Within harmonic transition-state theory on rev-vdW-DF2, *RhCl3 → *RhCl2 + *Cl on NH*-precovered Rh(111), 7.9 NH* nm⁻² (A = 1.01 nm²) (remark: this method missed its lab check on clean surfaces' barriers; the layer rearranges into a higher form than its reference, and a lower one may exist; may be too fast, as any rise to the separated fragments isn't counted) is found to have a log₁₀ of the forward rate constant k<sub>f</sub> (s⁻¹) at 200 °C of 9.5, a log₁₀ of the forward rate constant k<sub>f</sub> (s⁻¹) at 300 °C of 10.1, a log₁₀ of the forward rate constant k<sub>f</sub> (s⁻¹) at 400 °C of 10.5 and a common logarithm of the reaction probability per surface collision from the gas phase at 300 °C, layer blocking not included of 0.0. Within harmonic transition-state theory on rev-vdW-DF2, HCOOH* dissociating to HCOO* + H* on Ru(0001) at 1.3 chd/nm² (1.59 nm² cell, chd: 1,3-cyclohexadiene) (remark: this method missed its lab check on clean surfaces' barriers; the search may have missed a lower arrangement of the layer) is found to have a log₁₀ of the forward rate constant k<sub>f</sub> (s⁻¹) at 200 °C of 12.9, a log₁₀ of the forward rate constant k<sub>f</sub> (s⁻¹) at 300 °C of 12.9, a log₁₀ of the forward rate constant k<sub>f</sub> (s⁻¹) at 400 °C of 13.0 and a base-10 logarithm of the per-site reverse rate constant in s⁻¹ at 300 °C and unit coverages of 2.4. the reaction Ir(cod)(Cp)* → Ir(Cp)* + cod* on Ir(211) precovered with 1.6 (Cp) per nm² (1.82 nm² cell, cod: 1,5-cyclooctadiene) was studied in harmonic transition-state theory on RPBE//rev-vdW-DF2 (remark: an adsorbate's ring lies on the surface, and has nearly left its metal; the barrier may be far too high, as the path may not begin at the reactant's lowest pose; the path may rise further; only an estimate, as no saddle converged; may be too fast, as any rise to the separated fragments isn't counted; the reactant is unbound in this method, so this means little), where its log₁₀ of the forward rate constant k<sub>f</sub> (s⁻¹) at 200 °C equals -5.0, its log₁₀ of the forward rate constant k<sub>f</sub> (s⁻¹) at 300 °C equals -1.5 and its log₁₀ of the forward rate constant k<sub>f</sub> (s⁻¹) at 400 °C equals 0.9. Within harmonic transition-state theory on r2SCAN+rVV10//rev-vdW-DF2, RuCl4* + Al* → RuCl3* + AlCl* at the Al-terminated (100) facet of RuAl with 14.9 Al per nm² already preadsorbed (A = 1.07 nm²) (remark: the same calculation in rev-vdW-DF2 missed its lab check on clean surfaces' barriers; an adsorbed state may be short-lived; the layer is metastable; the barrier may be too low, as DFT didn't follow the whole path; only an estimate, as no saddle converged; may be too fast, as any rise to the separated fragments isn't counted; further bonds break past the saddle) is found to have a log10(k<sub>f</sub>/s⁻¹) at 200 °C, per site at unit coverages of 2.4, a log10(k<sub>f</sub>/s⁻¹) at 300 °C, per site at unit coverages of 4.2 and a log10(k<sub>f</sub>/s⁻¹) at 400 °C, per site at unit coverages of 5.6. the reaction MoCp(CO)2(NO)* → Mo(cyclo[CCHCHCHCH])(CO)2(NO)* + H* on Mo(110) precovered with 6.8 O per nm² (1.75 nm² cell) was studied in harmonic transition-state theory on optB88-vdW//rev-vdW-DF2 (remark: the same calculation in rev-vdW-DF2 missed its lab check on clean surfaces' barriers; an adsorbed state may be short-lived; the barrier may be too high, as the path starts above the reactants' lowest state; may be too fast, as any rise to the separated fragments isn't counted), where its log₁₀ of the forward rate constant k<sub>f</sub> (s⁻¹) at 200 °C equals -4.3, its log₁₀ of the forward rate constant k<sub>f</sub> (s⁻¹) at 300 °C equals -1.2 and its log₁₀ of the forward rate constant k<sub>f</sub> (s⁻¹) at 400 °C equals 1.1.